DFT results

formula, space group, functional, result
CuPt5, "Cmmm, #65", DFT (r2SCAN), 5d orbital population per Pt atom (occupied states) 9.0; Pt 5d-band center vs. EF (occupied states) -3.39 eV; 3d orbital population per Cu atom (occupied states) 9.7; Cu 3d-band center vs. EF (occupied states) -2.18 eV
Al4Pt3PdBa2, "P-4m2, #115", DFT (r2SCAN), 5p orbital population per Ba atom (occupied states) 5.9; Ba 5p-band center vs. EF (occupied states) -13.29 eV; 4d orbital population per Pd atom (occupied states) 9.4; Pd 4d-band center vs. EF (occupied states) -3.56 eV; 5d orbital population per Pt atom (occupied states) 9.2; Pt 5d-band center vs. EF (occupied states) -3.59 eV
Ga2PtPdBa, "P4/nmm, #129", DFT (r2SCAN), 4s orbital population per Ga atom (occupied states) 1.4; Ga 4s-band center vs. EF (occupied states) -6.30 eV; 4p orbital population per Ga atom (occupied states) 2.2; Ga 4p-band center vs. EF (occupied states) -2.96 eV
La2LiRbTe4, "Cmcm, #63", r²SCAN+rVV10, 4p orbital population per Rb atom (occupied states) 6.0; normalized first moment of the occupied Rb 4p projected density of states about the VBM -10.54 eV; 5d orbital population per La atom (occupied states) 1.8; 4f orbital population per La atom (occupied states) 0.2; normalized first moment of the occupied La 4f projected density of states about the VBM -0.77 eV; 5s orbital population per Te atom (occupied states) 1.7
In6Ni3La, "Pmmn, #59", DFT (r2SCAN), 5d orbital population per La atom (occupied states) 2.3; La 5d-band center vs. EF (occupied states) -2.31 eV; 4f orbital population per La atom (occupied states) 0.2; La 4f-band center vs. EF (occupied states) -1.35 eV; 3d orbital population per Ni atom (occupied states) 8.9; Ni 3d-band center vs. EF (occupied states) -1.69 eV
Au6SrGe3, "R3, #146", DFT (r2SCAN), 5d orbital population per Au atom (occupied states) 9.7; Au 5d-band center vs. EF (occupied states) -4.84 eV; 4s orbital population per Ge atom (occupied states) 1.7; Ge 4s-band center vs. EF (occupied states) -8.66 eV; 4p orbital population per Ge atom (occupied states) 3.0; Ge 4p-band center vs. EF (occupied states) -3.69 eV
MoFeGa, P-62m, DFT (r2SCAN), 4p orbital population per Ga atom (occupied states) 2.4; Ga 4p-band center vs. EF (occupied states) -3.81 eV
UNa3Ge2Se6, "C2/m, #12", r²SCAN+rVV10, 6d orbital population per U atom (occupied states) 2.7; 5f orbital population per U atom (occupied states) 2.8; normalized first moment of the occupied U 5f projected density of states about the VBM -0.97 eV; 4s orbital population per Ge atom (occupied states) 1.9; normalized first moment of the occupied Ge 4s projected density of states about the VBM -6.25 eV; 4p orbital population per Ge atom (occupied states) 1.8
CuRhZrHf, "Amm2, #38", DFT (r2SCAN), 3d orbital population per Cu atom (occupied states) 9.6; Cu 3d-band center vs. EF (occupied states) -3.73 eV
Rh2HoSi2, "I4/mmm, #139", DFT (r2SCAN), 5d orbital population per Ho atom (occupied states) 2.1; Ho 5d-band center vs. EF (occupied states) -3.04 eV; 4d orbital population per Rh atom (occupied states) 8.4; Rh 4d-band center vs. EF (occupied states) -3.49 eV; 3p orbital population per Si atom (occupied states) 2.8; Si 3p-band center vs. EF (occupied states) -4.09 eV
SnTa2Zr, "Cmcm, #63", DFT (r2SCAN), 5p orbital population per Sn atom (occupied states) 3.1; Sn 5p-band center vs. EF (occupied states) -2.94 eV
Ti3CrB4, Pmmm, DFT (r2SCAN), 3d orbital population per Ti atom (occupied states) 2.8; Ti 3d-band center vs. EF (occupied states) -2.22 eV; 3d orbital population per Cr atom (occupied states) 5.0; Cr 3d-band center vs. EF (occupied states) -1.58 eV; 2p orbital population per B atom (occupied states) 2.6; B 2p-band center vs. EF (occupied states) -4.22 eV
ZnSnTeO6, P-31c, DFT (r2SCAN), 5s orbital population per Te atom (occupied states) 0.7; normalized first moment of the occupied Te 5s projected density of states about the VBM -9.81 eV; 5p orbital population per Te atom (occupied states) 1.2; normalized first moment of the occupied Te 5p projected density of states about the VBM -5.67 eV; 2p orbital population per O atom (occupied states) 5.1; normalized first moment of the occupied O 2p projected density of states about the VBM -2.70 eV
Hf4IrAu, P4/mmm, DFT (r2SCAN), 5d orbital population per Hf atom (occupied states) 3.0; Hf 5d-band center vs. EF (occupied states) -2.03 eV; 5d orbital population per Ir atom (occupied states) 8.0; Ir 5d-band center vs. EF (occupied states) -3.49 eV; 5d orbital population per Au atom (occupied states) 9.5; Au 5d-band center vs. EF (occupied states) -5.33 eV
PdY6Sb2, "P-62m, #189", r²SCAN+rVV10, 5p orbital population per Sb atom (occupied states) 3.8; Sb 5p-band center vs. EF (occupied states) -3.23 eV
Sc3ZrAl8, P3m1, DFT (r2SCAN), 3d orbital population per Sc atom (occupied states) 1.9; Sc 3d-band center vs. EF (occupied states) -1.45 eV; 4d orbital population per Zr atom (occupied states) 3.2; Zr 4d-band center vs. EF (occupied states) -1.64 eV; 3p orbital population per Al atom (occupied states) 2.4; Al 3p-band center vs. EF (occupied states) -3.47 eV
K2Cu(C2O4)2·4H2O, P21/c, r²SCAN+U+rVV10, 2p orbital population per C atom (occupied states) 1.9; normalized first moment of the occupied C 2p projected density of states about the VBM -6.56 eV; 2p orbital population per O atom (occupied states) 4.8; normalized first moment of the occupied O 2p projected density of states about the VBM -3.50 eV
NbTa3Li4O12, "R3, #146", DFT (r2SCAN), 5d orbital population per Ta atom (occupied states) 2.3; normalized first moment of the occupied Ta 5d projected density of states about the VBM -3.38 eV; 4d orbital population per Nb atom (occupied states) 2.5; normalized first moment of the occupied Nb 4d projected density of states about the VBM -3.41 eV; 2p orbital population per O atom (occupied states) 5.0; normalized first moment of the occupied O 2p projected density of states about the VBM -1.94 eV
SnAg2Y, "Pmmn, #59", DFT (r2SCAN), 5p orbital population per Sn atom (occupied states) 3.3; Sn 5p-band center vs. EF (occupied states) -2.70 eV
La2YAs3, P-3m1, r²SCAN+rVV10, 4p orbital population per As atom (occupied states) 4.0; As 4p-band center vs. EF (occupied states) -1.78 eV
AlGa17Zn11, "Cm, #8", DFT (r2SCAN), 3d orbital population per Zn atom (occupied states) 9.9; Zn 3d-band center vs. EF (occupied states) -7.89 eV; 4s orbital population per Ga atom (occupied states) 1.4; Ga 4s-band center vs. EF (occupied states) -5.76 eV; 4p orbital population per Ga atom (occupied states) 2.3; Ga 4p-band center vs. EF (occupied states) -4.19 eV
SrCaZn4, F-43m, DFT (r2SCAN), 3d orbital population per Zn atom (occupied states) 10; Zn 3d-band center vs. EF (occupied states) -7.25 eV
Zn4Ta2O9, P-3c1, DFT (r2SCAN), 3d orbital population per Zn atom (occupied states) 9.9; normalized first moment of the occupied Zn 3d projected density of states about the VBM -4.36 eV; 5d orbital population per Ta atom (occupied states) 2.4; normalized first moment of the occupied Ta 5d projected density of states about the VBM -3.98 eV; 2p orbital population per O atom (occupied states) 5.1; normalized first moment of the occupied O 2p projected density of states about the VBM -2.79 eV
AuRhNi2Sc4, "R-3m, #166", DFT (r2SCAN), 3d orbital population per Sc atom (occupied states) 1.9; Sc 3d-band center vs. EF (occupied states) -2.28 eV; 3d orbital population per Ni atom (occupied states) 8.9; Ni 3d-band center vs. EF (occupied states) -1.87 eV; 4d orbital population per Rh atom (occupied states) 8.4; Rh 4d-band center vs. EF (occupied states) -2.95 eV